Calculated properties

HSE predicts that Pb_Si in vanadium disilicide in I4/mmm, #139 (1 in every 18 substituted) has a substitution energy of 3.69 eV.
r²SCAN gives the Mg4GaSn (101) surface in P4/mmm, #123 (3.8 Å thick) a N(E) within ~0.2 eV of EF of 0.549 states/eV per atom.
r2SCAN+rVV10 predicts that neutral Co_In (7-fold site) in Co3In7 in Im-3m, #229 (40-atom supercell) has a N(E) within ~0.4 eV of EF of 0.501 states/eV per atom, a spin polarisation in the vicinity of the Fermi level of -52.91 %, a cell spin magnetic moment of 16.41 μB and a largest local spin magnetic moment μ_spin of 2.117 μB.
r²SCAN gives TiV5 in Cmmm, #65 an a-axis length of 4.352 angstrom, a lattice parameter b of 12.65 angstrom, a cell parameter along the c axis of 3.024 angstrom, a theoretical density of 6.035 g/cm³, a nearest-neighbor distance averaged over all atoms of 2.534 angstrom and a closest atom–atom distance of 2.494 angstrom.
r2SCAN+rVV10+SOC predicts that the HfNiSi3 (100) surface in Cmmm, #65 (7.7 Å thick) has a work function Φ of 4.63 eV.
r²SCAN predicts that KCaBrI2 in P21/m, #11 has a closest atom–atom distance of 2.793 angstrom.
HISS+SOC predicts that the Ca3InN3 (0001) surface in P63/m, #176 (7.5 Å thick) has an IP of 4.69 eV.
DFT-LDA gives a (010) slab of osmium ditelluride (~13 Å thick, outermost Te replaced by Se) an electron affinity of 4.90 eV.
HSE predicts that a sheet of AlGeTe3 in Cmc21 (2 layers) has a calculated band gap Eg of 0.00 eV.
r²SCAN predicts that Cd_Bi in Ca5Bi3 in P63/mcm, #193 (1 in every 12 substituted) has a substitution energy of 2.09 eV.
PET-OMat-S (machine-learned potential) gives the (11-20) surface of BaRh2Zn in R3m (8.7 Å film) a surface energy γ of 1.00 J/m².
HSEsol gives thallium oxychloride in Pmmn, #59 a calculated band gap Eg of 1.91 eV.
HSE predicts that Ga_Sn in A15 niobium-tin in Pm-3n, #223 (1 in every 8 substituted) has a N(E) within ~0.4 eV of EF of 0.934 states/eV per atom.
r²SCAN gives Rb2K2Mg4BiSb3 in I4mm, #107 a calculated band gap Eg of 1.51 eV.
GGA-PBEsol gives the (110) surface of MgPtAgGa in F-43m (11.1 Å film) a work function Φ of 4.45 eV.
HSE predicts that Co5Pt2 in C2/m, #12 has a magnetic moment of 1.54 Bohr magnetons per atom.
HISS gives the ordered MgSe0.5Te0.5 (11-20) surface in P3m1, #156 (11.0 Å thick) (remark: doubtful: it includes the strain energy of another functional's geometry) a surface energy γ of 0.37 J/m².
LDA+U+SOC gives the CsNiI3 (10-10) surface in P63/mmc, #194 (6.8 Å thick) (remark: not the ground state) a largest local spin magnetic moment μ_spin of 1.457 μB.
r2SCAN+D3(BJ)-ATM gives N_O in CdGeTeO6 in P312, #149 (1 in every 18 substituted) a substitution energy of 4.49 eV.
r2SCAN+rVV10 gives Pd_Ni in Heusler MgNi2Sb (1 in every 16 substituted) a N(E) within ~0.4 eV of EF of 0.435 states/eV per atom.
GGA-PBEsol gives Cl substituting for C in Cr23C6 in Fm-3m (1 in 6) a N(E) within ~0.4 eV of EF of 0.908 states/eV per atom.
WC predicts that the ordered In0.5Al0.5S (100) surface in C2, #5 (20.0 Å thick) has an electron affinity of 3.45 eV.
GGA-PBEsol predicts that SrCoRuGe2 in I-4m2, #119 has a N(E) within ~0.4 eV of EF of 0.545 states/eV per atom.
HSE gives neutral As_Sb in ordered InP0.25As0.25Sb0.5 in I-42m, #121 (32-atom supercell) a calculated highest occupied to lowest unoccupied eigenvalue gap of 0.165 eV.
r²SCAN predicts that Ba2SiSe2S2 in P21/m has an excess enthalpy over a mechanical mixture of P21/m Ba2SiSe4 and P21/m Ba2SiS4 of 22.09 meV atom⁻¹.
MS-B86bl predicts that Zr_Ta in Hf2TaMoSi2 in Pmc21, #26 (1 in every 4 substituted) (remark: doubtful: it includes the strain energy of another functional's geometry) has a substitution energy of 0.35 eV.
GGA-PBEsol gives V2GaC in R3m, #160 a ΔEf of -0.56 eV per atom.
r²SCAN gives Ir_Zn in chalcopyrite-type zinc germanium phosphide (1 in every 8 substituted) (remark: doubtful) a cell spin magnetic moment of 0.181 μB and a largest local spin magnetic moment μ_spin of 0.054 μB.
GGA-PBEsol predicts that a (100) slab of PdAg4Sn (roughly 9 angstroms thick, using the ordered phase's crystallographic axes, outermost silver atoms replaced by gold) has a calculated band gap Eg of 0.00 eV.
HSE gives V2ZnN in R-3m, #166 a N(E) within ~0.4 eV of EF of 0.477 states/eV per atom.
BEEF-vdW gives neutral V_Al (3-fold site) in Ba4SrGaAl5 in P-6m2, #187 (33-atom supercell) a N(E) within ~0.4 eV of EF of 0.687 states/eV per atom.
TASK predicts that ordered AgAlS0.5Se1.5 in C2, #5 (remark: doubtful) has an orientationally averaged effective hole mass (harmonic average) of 0.808 m0.